1. Li2Na2PaS4 in C2/m, no. 12: HSE06 calculated VBM–CBM gap 2.23 eV
2. Ge2Ir in Cmce, no. 64: r2SCAN R at λ = 450 nm 42 %, R at λ = 550 nm 43 %, R at λ = 633 nm 50 %, R at λ = 650 nm 50 %
3. Rb5O2Cl in I4/mcm: r2SCAN+rVV10 shifted to the HSE06 gap n(E ⊥ c) at 589 nm 1.85, refractive index at 589 nm for light polarized along c 1.92
4. CaCl6RbSc in P-31c, no. 163: r2SCAN+rVV10 incompressibility 16 GPa
5. AgMgCo2F8 in Amm2: r2SCAN+U critical temperature for antiferromagnetic order 46 K, TMF 88 K, paramagnetic Curie temperature θp -22 K, energy width of the spin-wave spectrum 83 meV, largest spin-wave velocity 4.0 km s⁻¹, lowest magnon propagation speed 1.4 km s⁻¹
6. Ac2CN2S2 in C2/m, no. 12: HSE06 calculated VBM–CBM gap 4.08 eV
7. Ag3AuZn6 in P2_1/m, no. 11: r2SCAN formation energy -0.07 eV atom⁻¹
8. Al2MgPt2Y in P-3m1, no. 164: r2SCAN plasma energy ħω_p 5.75 eV, root mean square (RMS) electron velocity on the Fermi surface 7.09 ×10⁵ m/s, ρ·λ 11.2 ×10⁻¹⁶ Ω m², plasma frequency along the direction where it is lowest 5.39 eV, largest principal plasma frequency 5.93 eV, ρλ product along the best axis 10.8 ×10⁻¹⁶ Ω m²
9. AlH2K in Cmcm, no. 63: r2SCAN density-of-states mass of conduction electrons 0.50 m_e, effective conduction band density of states (300 K) 9e+18 cm⁻³, energy separation to the next conduction band 0.73 eV, hole effective mass mp* 0.37 m_e, mh* (DOS) 5.9 m_e, effective density of states in the valence band at room temperature 3.6e+20 cm⁻³
10. Al3Pd4Si in R3, no. 146: r2SCAN unscreened free-carrier plasma energy ħω_p 4.55 eV, position of the lowest plasmon resonance 18.97 eV, solar absorptance of an opaque sample 47 %, luminous transmittance of a 10 nm thick film 22 %, spectral width of the indefinite-permittivity range 0.00 eV, average interband ε₂ between 800 and 2500 nm 18
11. CdRb4Sb2 in R-3m, no. 166: r2SCAN+rVV10 density-of-states mass of conduction electrons 0.25 m_e, effective conduction band density of states (300 K) 3.2e+18 cm⁻³, energy separation to the next conduction band 1.42 eV, hole effective mass mp* 3.0 m_e, mh* (DOS) 8.6 m_e, effective density of states in the valence band at room temperature 6.4e+20 cm⁻³
12. Li2O4Rb2Si in P-1, no. 2: r2SCAN shifted to the HSE06 gap refractive index at 589 nm for light polarized at 38° to b 1.61, real part of the refractive index at 589 nm with the electric field 19° off the a axis 1.63, principal refractive index at 589 nm (axis inclined 27° to c) 1.63
13. GdKNiO3 in Cmcm, no. 63: r2SCAN+U energy above the convex hull 192 meV per atom, crystallographic density Dx 5.07 g/cm³
14. Al4CuGa in C2/m, no. 12: r2SCAN closest Ga–Al contact distance 2.68 Å, closest Cu–Al contact distance 2.71 Å
15. Ba5Ga4Se10 in Fmm2, no. 42: r2SCAN+rVV10 calculated VBM–CBM gap 2.33 eV
16. Ag2S2SnTe in Imm2, no. 44: r2SCAN+rVV10 shifted to the HSE06 gap refractive index n along [100] at λ = 589 nm 3.04, refractive index at 589 nm for light polarized along b 3.18, refractive index at 589 nm for light polarized along c 3.18
17. BiPSr3 in Pnma, no. 62: r2SCAN+rVV10 K/G 1.92, P-wave velocity VP 3.60 km s⁻¹, transverse sound velocity 2.00 km s⁻¹, mean sound speed 2.22 km s⁻¹, Debye temperature (ΘD) 199 K, minimal lattice thermal conductivity (k_min) 0.38 W/m·K
18. Cu3Nd3Sb4 in I-43d, no. 220: r2SCAN mean Bader effective charge QB of Nd 1.56 e, mean Bader effective charge QB of Cu -0.40 e, mean Bader effective charge QB of Sb -0.87 e
19. NaLiCaCl4 in Imma: r2SCAN+rVV10 energy separation ΔE to the next valence band 0.00 eV
20. CoPdTi in C2/m, no. 12: r2SCAN smallest cobalt–cobalt separation d_min 2.45 Å, closest Ti–Co contact distance 2.50 Å, closest Ti–Pd contact distance 2.67 Å
21. C15H17ClN2 in P-1, no. 2: r2SCAN+rVV10 average Bader volume per C atom 9.0 Å^3, average Bader volume per H atom 6.6 Å^3, average Bader volume per N atom 16.8 Å^3, average Bader volume per Cl atom 30.1 Å^3
22. CuInTe2 in Pmn2_1, no. 31: r2SCAN+rVV10 mean Bader effective charge QB of Cu 0.21 e, mean Bader effective charge QB of In 0.77 e, mean Bader effective charge QB of Te -0.49 e
23. BaCuFeLuO5 in P4mm, no. 99: r2SCAN critical temperature for antiferromagnetic order 434 K, TMF 814 K, paramagnetic Curie temperature θp -831 K, energy width of the spin-wave spectrum 467 meV, largest spin-wave velocity 46 km s⁻¹, lowest magnon propagation speed 16 km s⁻¹
24. CY2 in Cmcm, no. 63: r2SCAN (remark: elastically unstable) elastic modulus c44 58.1 GPa, elastic modulus c55 43.6 GPa, elastic modulus c66 -24.8 GPa
25. Br6InPbTl2 in R3, no. 146: r2SCAN+rVV10 closest In–Br contact distance 2.83 Å, closest Pb–Br contact distance 2.97 Å, closest Tl–Br contact distance 3.32 Å
26. F8GeNi2 in C2/m, no. 12: r2SCAN+U K/G 2.35, P-wave velocity VP 5.47 km s⁻¹, transverse sound velocity 2.85 km s⁻¹, mean sound speed 3.19 km s⁻¹, Debye temperature (ΘD) 425 K, minimal lattice thermal conductivity (k_min) 1.2 W/m·K
27. AgCa3O4 in Pm-3m, no. 221: r2SCAN CIE L* 19, a* 38, CIELAB yellow-blue coordinate b* -5, C*ab 38
28. AuN2Zr4 in Cmcm, no. 63: r2SCAN worst-axis resistivity scaling figure of merit ρ0 × λ 29.1 ×10⁻¹⁶ Ω m²
29. C10H10Cl3MnN2O in P-1, no. 2: r2SCAN+rVV10 electron effective mass 6.90 m_e
30. BaPd2Si in Pnma, no. 62: r2SCAN formation energy -0.75 eV atom⁻¹
31. CsLi2BaBr5 in P4/mmm: r2SCAN+rVV10 energy separation ΔE to the next valence band 0.00 eV
32. Co5Mn3O16 in Cm, no. 8: HSE06 calculated VBM–CBM gap 2.13 eV